| formula | case | theory | remark | desorption energy of the etch product [eV] |
|---|---|---|---|---|
| NiCl2(10-14) | reaction Ni(acnac)2* → Ni vacancy + Ni(acnac)2(g) (acnac = 4-iminopent-2-en-2-olate) at a top Ni atom (originally bonded to 5 Cl), 1.44 nm² cell | rev-vdW-DF2//r2SCAN+rVV10 | not checked against measurements | 1.30 |
| (110)-oriented NiF2 surface | reaction NiI2* → Ni vacancy + NiI2(g) at a top Ni atom (originally bonded to 5 F), 1.20 nm² cell | rev-vdW-DF2//r2SCAN+rVV10 | not checked against measurements; its electronic state is in doubt | 2.67 |
| α-PdCl2, (110) surface | reaction Pd(acac)2* → Pd vacancy + Pd(acac)2(g) at a top Pd atom (originally bonded to 4 Cl), 1.55 nm² cell | r2SCAN+rVV10 | not checked against measurements; a state may be metastable | 2.59 |
| α-AlF3(01-12) at its sixfold site | reaction AlCl2* + F* → Al vacancy + AlFCl2(g) at a top Al atom (originally bonded to 6 F), 1.92 nm² cell | r2SCAN+rVV10 | not checked against measurements; a state may be metastable | 4.96 |
| fluorinated monoclinic HfO2(-111), with 18.3 F per nm² | reaction HfCl* + 3 F* → Hf vacancy + HfF3Cl(g) at a top Hf atom (originally bonded to 6 F; already out on the surface, 6.3 Å from its lattice site), in a rebuilt form of the surface, 1.31 nm² cell | ωB97M-V//r2SCAN+rVV10 | not checked against measurements; the surface has many rebuilt forms, and lower ones may exist; the surface is metastable, as it has a lower form | 2.57 |
| (10-10)-oriented LaCl3 surface | reaction La(Me2amd)3* → La vacancy + La(Me2amd)3(g) (Me2amd = N,N'-dimethylacetamidinate) at a top La atom (originally bonded to 8 Cl), 1.96 nm² cell | r2SCAN+rVV10 | not checked against measurements; a state may be metastable | 4.18 |
| (01-12)-oriented InF3 surface | reaction In(SCH3)2* + F* → In vacancy + InF(SCH3)2(g) at a top In atom (originally bonded to 6 F), 1.17 nm² cell | HSE06-D3(BJ)//r2SCAN+rVV10 | not checked against measurements | 4.42 |
| (100)-oriented AgCl surface | reaction Ag(CO)* + Cl* → Ag vacancy + AgCl(CO)(g) at a top Ag atom (originally bonded to 4 Cl), 1.81 nm² cell | r2SCAN+rVV10 | not checked against measurements; the whole slab distorted, so it may not be the real surface | 2.04 |
| GaF3(01-12) surface at its five-coordinated site | reaction Ga(tfac)2* + F* → Ga vacancy + GaF(tfac)2(g) (tfac = trifluoroacetylacetonate) at a top Ga atom (originally bonded to 5 F), 2.01 nm² cell | r2SCAN+rVV10 | not checked against measurements; a state may be metastable | 4.41 |
| (110)-oriented ZnF2 surface | reaction Zn(CH3COO)2* → Zn vacancy + Zn(CH3COO)2(g) at a top Zn atom (originally bonded to 5 F), 1.65 nm² cell | r2SCAN+rVV10 | not checked against measurements; a state may be metastable | 4.50 |
| β-phase PbF2(111) | reaction Pb(NMe2)2* → Pb vacancy + Pb(NMe2)2(g) at a top Pb atom (originally bonded to 7 F), 1.35 nm² cell | RPBE//r2SCAN+rVV10 | not checked against measurements; may include a rearrangement of the surface; the vacancy's form may be peculiar to r2SCAN+rVV10 | 0.50 |
| HfOF2 in amorphous form | reaction Hf(acac)2* + 2 F* → Hf vacancy + HfF2(acac)2(g) at a top Hf atom (originally bonded to 6 F), 1.39 nm² cell | rev-vdW-DF2//r2SCAN+rVV10 | not checked against measurements; a state may be metastable; one site of one small amorphous model | 2.52 |